First-principles data

With HSE06 on a learned potential's paths, we obtain for V_O migration in HfZrO4 (space group P-1) (ion charge: -2, path: the easiest) a migration barrier of 0.93 eV.

With RPA+ on HSE06's orbitals, we obtain for K migration by the interstitial mechanism in C (diamond-cubic, charge +1) (remark: r2SCAN's value in the smaller cell, where this and the later corrections are taken, differs from the larger cell's by 0.26 eV; The program warned of close_contact and gap_may_close) a migration barrier (in all three dimensions) of 2.45 eV.